Calculated properties

rVV10 run on GeH₂Cl₂ (space group C2/m) finished: electron effective mass m* = 0.53 m₀
r2SCAN-L run on CdZn5S4Te2 (space group R3) finished: electron effective mass m* = 0.17 m₀
DFT (PBEsol) run on BiSbTe₃, nanosheet finished: electron effective mass m* = 0.09 m₀
DFT (PBEsol) run on ordered AgAl₀.₂₅Ga₀.₇₅Te₂ (space group P1) finished: electron effective mass m* = 0.07 m₀